{"compound": "ferroelectric orthorhombic ZrO2", "system": "arsenic dopant on a zirconium site (AsZr), in the growth regime where the defect forms most readily", "method": "r²SCAN with HSE06 band edges", "formation energy with Fermi level at valence band top (charge +1) [eV]": -1.03, "formation energy with Fermi level at valence band top (charge 0) [eV]": 1.82, "formation energy with Fermi level at valence band top (charge -1) [eV]": 3.92}